DFT results

hexagonal Ga₂S₃, lithium replacing gallium (site 1 of 2), 1 out of 12 by HSE06 (remark: doubtful: it includes the strain energy of another functional's geometry) → substitution energy 0.35 eV
hafnium zirconium titanium silicide HfZr₂TiSi₈ (No. 38), niobium replacing zirconium, 1 out of 8 by HSE06 → substitution energy 0.88 eV
NpAl₂ intermetallic (No. 227), zirconium replacing neptunium, 1 out of 8 by SOGGA (remark: doubtful: it includes the strain energy of another functional's geometry) → substitution energy -1.34 eV
tungsten molybdenum sulfide W₂MoS₆ (No. 1), chlorine replacing sulfur (site 5 of 6), 1 out of 24 by MACE-MPA-0 (machine-learned potential) (remark: doubtful: it includes the strain energy of another functional's geometry) → substitution energy 0.48 eV
strontium platinum palladium arsenide SrPtPd₂As (No. 12), magnesium replacing strontium, 1 out of 6 by HSE06 (remark: doubtful: it includes the strain energy of another functional's geometry) → substitution energy 1.55 eV
PtSe2, Ga substituting for Pt in a sheet, 1 in 12 by PET-OMAD-S (machine-learned potential) → substitution energy -0.08 eV
magnesium mercury sulfide Mg₃HgS₄ (No. 31), bismuth replacing magnesium (site 2 of 2), 1 out of 12 by PET-OMat-S (machine-learned potential) → substitution energy 3.31 eV
Ra2Si (Fm-3m), Ge substituting for Si, 1 in 8 by SCAN (remark: doubtful: it includes the strain energy of another functional's geometry) → substitution energy -0.51 eV
chromium cobalt phosphide CrCoP (No. 62), tellurium replacing phosphorus, 1 out of 8 by PBEsol → substitution energy 3.59 eV
kesterite ZnAg₂GeSe₄, boron replacing germanium, 1 out of 5 by PBEsol → substitution energy 1.01 eV
monoclinic Ag₂CO₃, iridium replacing silver, 1 out of 12 by HSE06 (remark: doubtful: it includes the strain energy of another functional's geometry) → substitution energy 2.46 eV
In₇AsSb₆ (No. 119), cadmium replacing indium (site 2 of 4), 1 out of 14 by PET-OMat-S+D3(BJ) (machine-learned potential) → substitution energy 0.49 eV
MgY₂Zn₃ intermetallic (No. 164), lanthanum replacing yttrium (site 3 of 3), 1 out of 12 by HSE06 → substitution energy 0.14 eV
hafnium tungsten silicide HfWSi (No. 62), zinc replacing silicon, 1 out of 8 by PBEsol → substitution energy 1.52 eV
FeCoAl₂ intermetallic (No. 51), germanium replacing aluminum (next to 2 Co and 6 Fe), 1 out of 16 by vdW-DF2 (remark: doubtful: it includes the strain energy of another functional's geometry) → substitution energy 1.23 eV
α-As₂Te₃, gallium replacing tellurium (site 1 of 3), 1 out of 18 by rev-vdW-DF2 (remark: doubtful) → substitution energy 0.90 eV
SnHfS₂Te₂ (No. 156), bismuth replacing tellurium (site 4 of 4), 1 out of 12 by HSE06+D3(BJ) (remark: doubtful: it includes the strain energy of another functional's geometry) → substitution energy 1.71 eV
nickel hafnium phosphide NiHfP₂ (No. 129), aluminum replacing nickel, 1 out of 8 by PET-OMat-S (machine-learned potential) → substitution energy 0.60 eV
zirconium rhodium boride ZrRh₃B (No. 221), copper replacing rhodium, 1 out of 24 by HSE06 (remark: doubtful: it includes the strain energy of another functional's geometry) → substitution energy 2.58 eV
CaS₂O₆, sodium replacing calcium in a sheet, 1 out of 4 by LDA (remark: doubtful: it includes the strain energy of another functional's geometry) → substitution energy 5.61 eV
B20 NiSi, beryllium replacing silicon, 1 out of 16 by mBEEF (remark: doubtful: it includes the strain energy of another functional's geometry) → substitution energy -1.31 eV
TiNb₂SiC₄ (No. 156), vanadium replacing niobium (site 2 of 2), 1 out of 8 by HSE06 (remark: doubtful: it includes the strain energy of another functional's geometry) → substitution energy -0.14 eV
GeBi2Te4 (R-3m), Nb substituting for Bi, 1 in 8 by rev-vdW-DF2 → substitution energy 0.79 eV
Sc₄AsSb₃ (No. 65), tin replacing antimony (site 2 of 2), 1 out of 12 by HSE06 (remark: doubtful: it includes the strain energy of another functional's geometry) → substitution energy 1.40 eV